First-principles data

formula	system	functional	remark	electron affinity (EA) [eV]
WS2	two-dimensional (2D) nanosheet, +1% uniaxial strain along a shortest lattice vector, other dimensions held	HSE06	-	3.90
Sn2SSe3	sheet	HSE06	doubtful	5.01
Bi2S3	two-dimensional (2D) nanosheet, +3.6% biaxial strain in its plane	PBEsol	-	5.78
SbAlSe2Te	two-dimensional (2D) nanosheet	r2SCAN	doubtful	4.18
Ge2Sb2S5	two-dimensional (2D) nanosheet	TPSS	-	4.92
SnGeSe4	two-dimensional (2D) nanosheet	PBEsol	-	5.54
Pb3GeSSe2Te	two-dimensional (2D) nanosheet	r2SCAN	doubtful	3.29
ZrS2	two-dimensional (2D) nanosheet	HSE06@PBE	-	4.82
NiIBr	sheet, +2% biaxial strain in its plane	PBEsol	doubtful	4.79
BiGa2Sb3Te9	two-dimensional (2D) nanosheet	LDA	doubtful	4.97
GeSSe	two-dimensional (2D) nanosheet, on the lattice of HfSSe	HSE06	doubtful	5.96
GeSb2Te4	sheet, +2% uniaxial strain along a shortest lattice vector	HSE06@PBE	-	4.13
W2MoS6	sheet	PBE	-	4.09
MoS2	sheet, +1.5% uniaxial strain along a shortest lattice vector	r2SCAN	-	4.48
WMoO6	sheet	PBE	doubtful	8.00
SnSe2	two-dimensional (2D) nanosheet	HSE06@PBE	-	5.11
As2S3	two-dimensional (2D) nanosheet	PBEsol+D3(BJ)	-	3.49
Bi3Sb3SeS2Te6	two-dimensional (2D) nanosheet, -1.6% biaxial strain in its plane	LDA	doubtful	4.09
SnSSe	two-dimensional (2D) nanosheet	RPBE	-	4.99
PbZnSe2	sheet, +3% biaxial strain in its plane	LDA	doubtful	5.83
PbO	two-dimensional (2D) nanosheet, +0.5% biaxial strain in its plane	PBE	-	2.07
PbSe	two-dimensional (2D) nanosheet, on the lattice of SnSe	PBEsol	-	3.15
GeSe	two-dimensional (2D) nanosheet	PBE	doubtful	3.77
Bi4SeTe5	sheet, +2.4% uniaxial strain in its plane, at right angles to a shortest lattice vector	PBEsol	-	4.73